Calculated properties

compound; space group; case; method; result
IrLa2PtZn; P4/nmm; -; r2SCAN; "Vzz(Ir) 12.8 ×10²¹ V/m²; EFG asymmetry (Ir) 0.00; magnitude of the Ir quadrupole coupling constant 253 MHz; position of the highest-frequency peak in the iridium NQR spectrum 127 MHz; Vzz(Pt) -12.8 ×10²¹ V/m²; EFG asymmetry (Pt) 0.00"
GeI6K2O18; R-3; native O interstitial (O_i); r2SCAN with HSE06 band edges; "transition level ε(3+/2+) measured from the VBM 0.55 eV; transition level ε(2+/+) measured from the VBM 1.15 eV"